Computed values

When LiFeCl₄ [P2₁/c, No. 14] is calculated with r2SCAN+U+rVV10, the formation energy per atom is -1.36 eV/atom. We ran r2SCAN+rVV10 on RbLi₂AsSe₄ [I4̄2m, No. 121] and found that its formation energy per atom is -0.89 eV/atom. When ScCu₅ [F4̄3m, No. 216] is calculated with r²SCAN, the formation energy per atom is -0.17 eV/atom. We ran r²SCAN on BiNi₂O₄ [Fd3̄m, No. 227] and found that its formation energy per atom is -1.10 eV/atom. When Ti₆AlSb [Pm3̄, No. 200] is calculated with GGA-PBEsol, the formation energy per atom is -0.32 eV/atom. When Ba₂GeAs₂ [P2₁/c, No. 14] is calculated with r²SCAN, the formation energy per atom is -1.10 eV/atom. We ran GGA-PBEsol on Y4ZnN3 [P63/mmc] and found that its formation energy per atom is -1.40 eV/atom. We ran r2SCAN+rVV10 on Mg₂Ag₅Cd [C2/m, No. 12] and found that its formation energy per atom is -0.13 eV/atom. When W31Rh [Fm-3m] is calculated with r²SCAN, the formation energy per atom is 0.03 eV/atom. We ran r²SCAN on CoSc8Al7F48 [R-3] and found that its formation energy per atom is -3.96 eV/atom. We ran r²SCAN on Zr₇NbO₁₆ [P1, No. 1] and found that its formation energy per atom is -3.59 eV/atom. We ran DFT-LDA on TiNb₅C₆ [C2/m, No. 12] and found that its formation energy per atom is -0.70 eV/atom. We ran r²SCAN on Cd [Fm-3m] (no spin) and found that its formation energy per atom is 0.03 eV/atom. Measurements on Cd (α) find a formation enthalpy of -0.14 kcal/mol. We ran r2SCAN+rVV10 on Ag16AuSn7Se16S8 [Pm] and found that its formation energy per atom is -0.22 eV/atom. When kesterite Ag₂ZnSiSe₄ is calculated with r2SCANh, the formation energy per atom is -0.52 eV/atom. When ScGeO [P4/nmm] is calculated with r²SCAN, the formation energy per atom is -2.22 eV/atom.